bare W(110) surface, reaction CH3S* → CH3* + S* at a full inhibitor layer of methanethiol (bound by MeSH → CH3S* + ½ H2; 8.1 per nm²), 1.48 nm² supercell
functional: r²SCAN+rVV10
remark: other bonds change too
Bader charge on the reacting W atom in the transition state: 0.31 e
Bader charge on the reacting C atom in the transition state: -0.23 e
Bader charge on the reacting S atom in the transition state: -0.67 e